CrSSe (P3m1) (-4.5% biaxial strain in the (0001) plane) was studied in DFT (LDA), where its average DOS within approximately ±0.2 eV of the Fermi level equals 0.781 states/eV per atom, its mean Fermi velocity ⟨v<sub>F</sub>⟩ equals 2.460 10⁵ m/s, its spin polarisation in the vicinity of the Fermi level equals 67.71 % and its largest atomic spin magnetic moment equals 2.122 Bohr magnetons.
Ta<sub>2</sub>Nb<sub>3</sub>N<sub>5</sub> (R-3m, rhombohedral) was studied in DFT (PBE), where its average DOS within approximately ±0.2 eV of the Fermi level equals 0.459 states/eV per atom.
NbP (F-43m, cubic) was studied in DFT (r2SCAN), where its average DOS within approximately ±0.2 eV of the Fermi level equals 1.085 states/eV per atom and its mean Fermi velocity ⟨v<sub>F</sub>⟩ equals 3.102 10⁵ m/s.
WNbS<sub>2</sub>Se<sub>2</sub> (P3m1, trigonal) was studied in optB88-vdW, where its average DOS within approximately ±0.2 eV of the Fermi level equals 0.496 states/eV per atom, its G<sub>H</sub> equals 27.09 GPa, its Hill-averaged Young's modulus equals 69.02 GPa, its C11 equals 175.4 GPa, its C12 equals 51.23 GPa and its C13 equals 11.44 GPa.
Within DFT (LDA), VSnSe<sub>4</sub> (P-3m1, trigonal) (+1.5% uniaxial strain along [11-20], other dimensions held) is found to have an average DOS within approximately ±0.2 eV of the Fermi level of 0.476 states/eV per atom, a spin polarisation in the vicinity of the Fermi level of 69.57 % and a largest atomic spin magnetic moment of 1.581 Bohr magnetons.
Within rev-vdW-DF2, LiGaTe2 (R3m) is found to have an average DOS within approximately ±0.2 eV of the Fermi level of 0.444 states/eV per atom and a mean Fermi velocity ⟨v<sub>F</sub>⟩ of 5.731 10⁵ m/s.
Within DFT (PBEsol), CsCl-type InY is found to have an average DOS within approximately ±0.2 eV of the Fermi level of 0.493 states/eV per atom and a mean Fermi velocity ⟨v<sub>F</sub>⟩ of 4.247 10⁵ m/s.
NbZr2O6 (I4/mmm) (+3.6% biaxial strain in the (110) plane, other dimensions held) was studied in LAK, where its average DOS within approximately ±0.2 eV of the Fermi level equals 0.582 states/eV per atom.
Within DFT (PBE), Ni<sub>4</sub>Al<sub>2</sub>BiSb (Pm, monoclinic) (+1% uniaxial strain along [001]) is found to have an average DOS within approximately ±0.2 eV of the Fermi level of 0.417 states/eV per atom.
NbMoC (P4/nmm, tetragonal) was studied in DFT (LDA), where its average DOS within approximately ±0.2 eV of the Fermi level equals 0.520 states/eV per atom.
Within DFT (PBE), MnNiCo<sub>2</sub> (P4mm, tetragonal) is found to have an average DOS within approximately ±0.2 eV of the Fermi level of 1.401 states/eV per atom, a spin polarisation in the vicinity of the Fermi level of -3.76 % and a largest atomic spin magnetic moment of 1.754 Bohr magnetons.
Within DFT (r2SCAN), TiPd<sub>3</sub> (Pm-3m, cubic) (on the lattice of TiRh3) (remark: doubtful) is found to have an average DOS within approximately ±0.2 eV of the Fermi level of 0.292 states/eV per atom.
Within DFT (PBEsol), Ge<sub>3</sub>Sn (P2<sub>1</sub>/m, monoclinic) (-0.8% biaxial strain in the (001) plane) is found to have an average DOS within approximately ±0.2 eV of the Fermi level of 0.149 states/eV per atom, a total energy per atom referenced to zero strain of 1.271 meV atom⁻¹ and a ⟨σ<sub>∥</sub>⟩ (tension positive) of -0.940 GPa.
Within DFT (PBEsol), FeMnCdPb (P4mm) (at 4.5 GPa) is found to have an average DOS within approximately ±0.2 eV of the Fermi level of 0.869 states/eV per atom, a mean Fermi velocity ⟨v<sub>F</sub>⟩ of 2.734 10⁵ m/s, a spin polarisation in the vicinity of the Fermi level of -57.09 % and a largest atomic spin magnetic moment of 3.380 Bohr magnetons.
Within RPBE, Y<sub>2</sub>Fe<sub>2</sub>AlSb (Amm2, orthorhombic) is found to have an average DOS within approximately ±0.2 eV of the Fermi level of 0.982 states/eV per atom, a spin polarisation in the vicinity of the Fermi level of -9.41 % and a largest atomic spin magnetic moment of 1.931 Bohr magnetons.
K<sub>2</sub>PdBr<sub>4</sub> (I4/mmm, tetragonal) was studied in DFT (r2SCAN) (remark: doubtful), where its average DOS within approximately ±0.2 eV of the Fermi level equals 0.190 states/eV per atom.